Simulation summary

Sn3S4Se2 (space group #156), under biaxial strain of +3.6% in the (0001) plane, other dimensions fixed | LDA (remark: doubtful: it includes the strain energy of another functional's geometry) | energy relative to the unstrained cell: 40.22 meV/atom
HfNb2O6 (space group #5), in the HfTi2O6 lattice | r2SCAN | density of states within about 0.2 eV of the Fermi level: 0.600 states/eV per atom
LiPt4Au2Cd (space group #47), ε_biax = +2.4% in the (001) plane | WC | density of states within about 0.2 eV of the Fermi level: 0.511 states/eV per atom
NbCo2Al (space group #123) | PBE | elastic Debye temperature: 490.5 K
titanium dioxide (space group #180), ε_biax = +1% in the (10-10) plane | B3LYP | calculated smallest direct gap: 5.137 eV; vs experiment: unstrained TiO2 (anatase, I41/amd): smallest direct gap 3.5 eV
ZrTaCu2 (space group P4mm), at 2 GPa | PBEsol | change in volume: -1.187 %
Sr2TiN2Br2 (space group #139), at a pressure of 15 GPa | PBE | calculated smallest direct gap: 0.398 eV
ordered Mg0.25Cd0.75Te (space group #8), Cm ordering, 46% unlike pairs | PBEsol | volume: 34 Å³/atom
LaYAl2O6 (space group #121), uniaxial strain ∥ [001]: -4.5% | PBEsol | volume: 10 Å³/atom
LuAl2GaO6 (space group #146) | MACE-MPA-0 (machine-learned potential) | shear modulus (Hill average): 89.56 GPa | Young's modulus (Hill average): 232.4 GPa | elastic constant C11: 347.2 GPa | elastic constant C12: 164.3 GPa | elastic constant C13: 107.7 GPa | elastic constant C33: 289.7 GPa
MgCdGa4O8 (space group F-43m), +2% uniaxial strain along [110] | HSE06@PBE | calculated smallest direct gap: 3.776 eV
TaRuCoNi (space group #216) | PBE+rVV10L | density of states within about 0.2 eV of the Fermi level: 1.056 states/eV per atom | mean Fermi velocity: 1.624 10⁵ m/s | spin polarisation near the Fermi level: -75.42 % | largest spin moment on one atom: 1.624 μB
monoclinic gallium oxide | PBE | calculated smallest direct gap: 2.349 eV; vs experiment: smallest direct gap 4.9 eV (β, ARPES)
PtCdSb3 (space group #107) | r2SCAN | density of states within about 0.2 eV of the Fermi level: 0.465 states/eV per atom
Ti5C2N3 (space group #12), ε_biax = +0.5% in the (001) plane | PET-OMat-S (machine-learned potential) | volume: 10 Å³/atom
TiCoSi (space group #62), uniaxial strain ∥ [010]: +1.5% | LDA | volume: 12 Å³/atom
barium (space group #191) | PET-OMat-S (machine-learned potential) | energy relative to the bcc structure: 185.1 meV/atom
CoPd (space group #156), uniaxial strain ∥ [0001]: +1.2% | PBE | volume: 13 Å³/atom
ordered Hf0.25Zr0.5Ti0.25N (space group #25), ε_biax = +1.5% in the (001) plane | LDA | density of states within about 0.2 eV of the Fermi level: 0.365 states/eV per atom
corundum-type indium oxide (space group #167), ε_biax = -2% in the (0001) plane | PBE+D3(BJ) | calculated band gap: 1.0 eV; vs experiment: unstrained In2O3 (corundum type, R-3c): band gap 3.0 eV (approximate)
ordered Mg0.5Cd0.5Te (space group #160), under biaxial strain of +1.5% in the (0001) plane, other dimensions fixed | PBEsol | mean electron mass: 0.10 m_e
ordered Ba0.5Sr0.5ZrO3 (space group #123), +1.8% shear deformation between [100] and [001] | MACE-MPA-0 (machine-learned potential) | energy relative to the unstrained cell: 1.111 meV/atom | shear stress: 1.309 GPa
Fe2CoNi (space group #123) | PBEsol | volume: 11 Å³/atom
rock-salt LaAs (space group Fm-3m), -3.6% biaxial strain in the (001) plane | LDA | calculated band gap: 0.0 eV